Relaxed structures from a DFT study of perovskite SrZrO3 with 1 La for Sr and 1 N for O in 8 formula units; lowest arrangement found, stress-free

They can include metastable forms, forms that only their symmetry keeps from distorting, and reference structures, such as a clean host or a free molecule. Many lattices were held, and may come from another functional. Learned potentials proposed many of the starting structures, and made any amorphous part.

A crystal, started in the perovskite structure (1 La, 1 N, 23 O, 7 Sr and 8 Zr atoms), loosely relaxed in PBEsol with the lattice free:
40
Lattice="8.2141 0.041 -0.0005 0.041 8.1785 0.0006 -0.0005 0.0006 8.1584" pbc="T T T"
O 5.867 4.081 1.649
O 4.093 1.746 1.664
O 8.229 5.833 1.674
O 1.765 8.143 1.654
Zr 2.057 2 2.004
Zr 6.146 2.037 2
Zr 2.078 6.111 1.992
Zr 6.176 6.122 1.99
O 6.474 8.167 2.346
O 8.204 2.379 2.375
O 2.277 4.058 2.419
O 4.124 6.39 2.364
O 2.29 1.59 4.024
O 5.728 2.281 4.018
O 6.478 5.658 4.034
O 1.628 6.308 4.042
Sr 0.081 0.136 4.05
Sr 4.27 0.12 4.068
La 0.205 4.128 4.085
Sr 4.215 4.222 4.051
N 8.21 2.422 5.688
O 2.331 4.074 5.676
O 4.127 6.401 5.718
O 6.458 8.153 5.722
Zr 2.003 2.01 6.082
Zr 6.203 2.046 6.06
Zr 2.09 6.109 6.09
Zr 6.171 6.118 6.083
O 4.096 1.749 6.407
O 5.828 4.098 6.415
O 8.232 5.805 6.368
O 1.801 8.126 6.441
O 6.53 1.787 8.133
O 1.827 2.431 8.138
Sr 4.024 3.849 8.085
Sr 8.054 3.965 8.096
O 2.48 5.833 8.123
O 5.963 6.538 8.115
Sr 8.128 8.031 8.1
Sr 3.992 8.098 8.083

A crystal, started in the perovskite structure (1 La, 1 N, 23 O, 7 Sr and 8 Zr atoms), loosely relaxed in PBEsol with the lattice free:
40
Lattice="8.221 -0.0428 0.0002 -0.0427 8.1799 0.0013 0.0002 0.0013 8.1537" pbc="T T T"
O 1.819 1.61 0.025
O 6.511 2.267 0.026
O 5.924 5.65 0.009
O 2.42 6.386 0.016
O 4.094 2.325 1.709
O 1.712 4.08 1.71
O -0.031 6.429 1.714
O 5.848 8.144 1.696
Zr 2.062 2.026 2.048
Zr 6.136 2.004 2.05
Zr 2.022 6.118 2.041
Zr 6.141 6.095 2.044
O 8.209 1.779 2.431
O 4.081 5.825 2.379
O 2.282 8.167 2.437
O 6.488 4.054 2.456
O 5.706 1.775 4.066
O 2.261 2.521 4.064
La 0.086 3.845 4.128
Sr 4.257 3.959 4.129
O 1.585 5.803 4.09
O 6.366 6.511 4.082
Sr 4.186 7.981 4.093
Sr 0.122 8.081 4.095
N -0.008 1.895 5.706
O 6.441 4.085 5.701
O 2.318 8.162 5.749
O 4.084 5.847 5.8
Zr 2.014 2.012 6.125
Zr 6.189 1.998 6.114
Zr 2.029 6.13 6.135
Zr 6.136 6.111 6.127
O 4.099 2.361 6.436
O -0.03 6.429 6.449
O 1.77 4.11 6.466
O 5.83 8.141 6.479
Sr 8.05 0.064 8.147
Sr 4.018 0.174 8.137
Sr 3.92 4.156 8.129
Sr 8.109 4.166 8.133

A crystal, started in the perovskite structure (LaSr7Zr8NO23), relaxed in PBEsol with the lattice free:
{"group": "Pm", "cell": {"a": 8.173, "b": 8.195, "c": 8.182, "beta": 90.65}, "sites": [["La", "1a", 0.5189, 0, 0.4789], ["N", "1a", 0.6947, 0, 0.7081], ["O", "1a", 0.1997, 0, 0.2236], ["O", "1a", 0.2767, 0, 0.7973], ["O", "1a", 0.7716, 0, 0.3009], ["O", "1b", 0.2213, 0.5, 0.7], ["O", "1b", 0.2981, 0.5, 0.2798], ["O", "1b", 0.7222, 0.5, 0.1996], ["O", "1b", 0.7953, 0.5, 0.7719], ["O", "2c", 0.0012, 0.2149, 0.7108], ["O", "2c", 0.2112, 0.2899, 0.0013], ["O", "2c", 0.2961, 0.2046, 0.501], ["O", "2c", 0.4975, 0.2942, 0.7914], ["O", "2c", 0.499, 0.205, 0.2162], ["O", "2c", 0.7045, 0.2878, 0.4966], ["O", "2c", 0.7894, 0.2107, 0.0014], ["O", "2c", 0.9995, 0.2879, 0.2942], ["Sr", "1a", 0.0123, 0, 0.9773], ["Sr", "1a", 0.0129, 0, 0.4916], ["Sr", "1a", 0.5195, 0, 0.9854], ["Sr", "1b", 0.479, 0.5, 0.012], ["Sr", "1b", 0.4878, 0.5, 0.5246], ["Sr", "1b", 0.9748, 0.5, 0.5188], ["Sr", "1b", 0.9831, 0.5, 0.0101], ["Zr", "2c", 0.2477, 0.2504, 0.2506], ["Zr", "2c", 0.2503, 0.2507, 0.7508], ["Zr", "2c", 0.7475, 0.2445, 0.7487], ["Zr", "2c", 0.7506, 0.252, 0.2483]]}

A crystal, started in the perovskite structure (LaSr7Zr8NO23), relaxed in r2SCAN+rVV10 with the lattice free:
{"group": "Pm", "cell": {"a": 8.196, "b": 8.222, "c": 8.203, "beta": 90.53}, "sites": [["La", "1a", 0.5177, 0, 0.4815], ["N", "1a", 0.6964, 0, 0.7088], ["O", "1a", 0.2022, 0, 0.2235], ["O", "1a", 0.2765, 0, 0.7949], ["O", "1a", 0.7715, 0, 0.2992], ["O", "1b", 0.2211, 0.5, 0.7017], ["O", "1b", 0.2964, 0.5, 0.2793], ["O", "1b", 0.723, 0.5, 0.2015], ["O", "1b", 0.7931, 0.5, 0.7729], ["O", "2c", 0.0011, 0.2161, 0.711], ["O", "2c", 0.2113, 0.2885, 0.0012], ["O", "2c", 0.2952, 0.2061, 0.5009], ["O", "2c", 0.4972, 0.2929, 0.7904], ["O", "2c", 0.4991, 0.2071, 0.216], ["O", "2c", 0.7056, 0.2878, 0.4967], ["O", "2c", 0.7892, 0.212, 0.0015], ["O", "2c", 0.9997, 0.2867, 0.2935], ["Sr", "1a", 0.0117, 0, 0.979], ["Sr", "1a", 0.0124, 0, 0.4919], ["Sr", "1a", 0.5176, 0, 0.9865], ["Sr", "1b", 0.4814, 0.5, 0.0113], ["Sr", "1b", 0.4882, 0.5, 0.5233], ["Sr", "1b", 0.9753, 0.5, 0.518], ["Sr", "1b", 0.9838, 0.5, 0.0094], ["Zr", "2c", 0.2478, 0.2506, 0.2504], ["Zr", "2c", 0.2499, 0.251, 0.7509], ["Zr", "2c", 0.7475, 0.2446, 0.7489], ["Zr", "2c", 0.7508, 0.252, 0.2485]]}

A crystal, started in the perovskite structure (LaSr7Zr8NO23), relaxed in LDA with the lattice free:
{"group": "Pm", "cell": {"a": 8.108, "b": 8.126, "c": 8.117, "beta": 90.7}, "sites": [["La", "1a", 0.5186, 0, 0.4781], ["N", "1a", 0.6936, 0, 0.708], ["O", "1a", 0.1975, 0, 0.2233], ["O", "1a", 0.2777, 0, 0.7987], ["O", "1a", 0.7728, 0, 0.302], ["O", "1b", 0.2208, 0.5, 0.6982], ["O", "1b", 0.3003, 0.5, 0.2801], ["O", "1b", 0.7213, 0.5, 0.1977], ["O", "1b", 0.7974, 0.5, 0.7727], ["O", "2c", 0.0013, 0.2136, 0.7096], ["O", "2c", 0.21, 0.2913, 0.0011], ["O", "2c", 0.2963, 0.204, 0.501], ["O", "2c", 0.4977, 0.2956, 0.7924], ["O", "2c", 0.4988, 0.2036, 0.2152], ["O", "2c", 0.7035, 0.289, 0.4967], ["O", "2c", 0.7908, 0.2096, 0.0015], ["O", "2c", 0.9995, 0.2899, 0.2951], ["Sr", "1a", 0.0129, 0, 0.976], ["Sr", "1a", 0.0143, 0, 0.4908], ["Sr", "1a", 0.5209, 0, 0.9848], ["Sr", "1b", 0.4776, 0.5, 0.0131], ["Sr", "1b", 0.487, 0.5, 0.5258], ["Sr", "1b", 0.9738, 0.5, 0.5194], ["Sr", "1b", 0.9823, 0.5, 0.0121], ["Zr", "2c", 0.2475, 0.2506, 0.2505], ["Zr", "2c", 0.2503, 0.2509, 0.7508], ["Zr", "2c", 0.7477, 0.2448, 0.7488], ["Zr", "2c", 0.7506, 0.252, 0.2484]]}
